Calculated properties

monoclinic Sr₄CdInSnSi [Cm, No. 8] by PET-OMAD-S (machine-learned potential) => G_Hill 19.09 GPa, Hill-averaged Young's modulus 47.64 GPa, highest Γ-point phonon frequency of the simulation cell 229.6 cm^-1, energy of mixing ΔE_mix (reference states: Sr₄CdInSi₂ and Sr₄CdInSn₂, both in space group Pmm2) 7.017 meV atom⁻¹, VRH Poisson's ratio 0.248, vL (polycrystal) 3.498 km/s